- MoW$_3$ in P2/m: DFT (r2SCAN) Mo-site bond length averaged over the 8 nearest neighbours 2.740 Å